Simulation summary

* β-Ga2O3 (C2/m) with Mo on 2.5% of the Ga sites (9.5×10²⁰ cm⁻³), periodic array of neutral dopants, site beside 6 O, at the undoped r2SCAN lattice, no spin-orbit coupling: r²SCAN (remark: not checked against measurements) dopant scattering potential for electrons (rms matrix element times cell volume, between states 0.67 Å⁻¹ apart and 1.19 eV from the band edge) 32 eV Å³
* Al at the Σ5 (210)[001] symmetric tilt grain boundary in fcc Cu, substituting for Cu 1.7 Å from the boundary plane, one solute atom per 0.86 nm²: r²SCAN (remark: this method missed its lab check) segregation energy from a substitutional site in bulk Cu (negative if bound) -0.05 eV
* Ge(001)-(2×1)-H surface, reaction H(g) + H* → H2(g) (abstraction by a radical) at a surface Ge atom, 2.56 nm² supercell: HSE06-D3(BJ)//r²SCAN+rVV10 (remark: not checked against measurements) reaction energy (from the separated reactants to the separated products) -1.40 eV, reaction energy (from the separated reactants to the adsorbed products, before desorption) -1.44 eV, desorption energy of the gaseous product 0.05 eV
* HCl adspecies on the Si termination of Mo5Si3(110): rev-vdW-DF2 zero-point energy change on adsorption 0.01 eV, net Bader charge on the adsorbate -0.11 e, work function change on adsorption (one adsorbate per 1.01 nm²) 0.39 eV, highest harmonic wavenumber of the adsorbate 2404 cm-1
* coherent Rh(111)/Ru(0001) interface doped with Si, Rh site, d = 3.3 Å from interface, 0.75 nm²/solute atom, surface cells 1:1, twist θ = 0°, ε(Ru) = -0.6% and -0.6%: r²SCAN (remark: not checked against measurements; an idealized interface, with no sites tried inside the Ru) segregation energy from a substitutional site in bulk Rh (negative if bound) 0.05 eV
* amorphous 2:2:1 indium-gallium-zinc oxide, In atom (bonded to 6 O at 2.08 to 2.36 Å), quenched, defect-free, sample ID 3: LAK on r²SCAN geometries (remark: such values missed their lab check, which had only other elements; a learned potential made the glass) quadrupole coupling C_Q of ¹¹⁵In 161 MHz
* single ruthenium adatom on Ta(110) whose surface layer is a quarter Zn: transition-state theory on r²SCAN+rVV10 (remark: not checked against measurements; the added element's arrangement is assumed; the prefactor is assumed, and may be tenfold off) rate per path of exchange with a surface atom (25 °C) 0.00012 s⁻¹, rate per path of exchange with a surface atom (100 °C) 0.24 s⁻¹, rate per path of exchange with a surface atom (250 °C) 1400 s⁻¹, rate per path of exchange with a surface atom (400 °C) 170000 s⁻¹
* methylated amorphous SiO2 with 2.8 × 10¹⁴ Si-CH3/cm² and 1.4 × 10¹⁴ OH/cm² (SiOCH model), reaction O-[C3H9Si]* + Ta(NMe2)5 → O-Ta(NMe2)4* + [C3H9Si]NMe2 (Ta(NMe2)5 = pentakis(dimethylamido)tantalum) at a full inhibitor layer of (dimethylamino)trimethylsilane (bound by SiMe3(NMe2) + H* → SiC3H9* + C2H7N; 0.7 per nm²), surface cell area 1.45 nm²: optB88-vdW//r²SCAN+rVV10 (remark: not checked against measurements; one patch of a glass that a learned potential made; the slab may have a lower form) reaction energy (from the separated reactants to the adsorbed products) -0.87 eV
* (0001)-oriented LaF3 surface, reaction La* + F* + HI(g) → LaI* + HF(g) at a top La atom (originally bonded to 9 F), 1.33 nm² supercell: ωB97M-V//r²SCAN+rVV10 (remark: not checked against measurements) reaction energy of the ligand's uptake -0.23 eV
* gas-phase dissociative electron attachment e⁻ + RuCp(dmpd) → Ru(dmpd) + Cp⁻, dmpd: 2,4-dimethylpentadienyl: r²SCAN-D4//ωB97X-D3(BJ) (remark: not checked against measurements) thermochemical threshold energy at 0 K 3.52 eV
* bare non-crystalline Al2O3, surface O atom (bonded to H and 2 Al; donating an H bond to F; 0.2 Å below the adsorbate-free surface's top heavy atom) beside reacted HF (split into F (on Al) and H (on O)), areal coverage of 0.90 per square nanometer: PBEsol ΔSCF on r²SCAN+rVV10 geometries (remark: its lab check passed, but had no case like this; one small patch, and a learned potential made the glass; other products may be lower) core-level O 1s binding energy (from the vacuum level of the adsorbate-free surface, calibrated to one measured line) 538.15 eV, core-level O 1s binding-energy shift (relative to the substrate's own line) 1.26 eV
* *CHCHCHCCH decomposition to *CHCHCHC + *CH over the Ni/Si-terminated (010) facet of NiSi (lattice constants b < a < c): optB88-vdW//rev-vdW-DF2 (remark: not checked against measurements; the surface itself rearranges) reaction energy (each species adsorbed separately) -0.45 eV